DFT results

According to GGA-PBEsol, orthorhombic Ba2 Cu3 O7 Y1 (space group Pmmm) (under uniaxial strain of +1% in the [100] direction) (remark: doubtful) has a density of states N(E) averaged over approximately E_F ± 0.4 eV of 0.333 states/eV per atom.
According to optB88-vdW, trigonal S2 Se2 Ta1 W1 (space group P3m1) (lattice parameters set to WVS2Se2 values) has a density of states N(E) averaged over approximately E_F ± 0.4 eV of 0.351 states/eV per atom.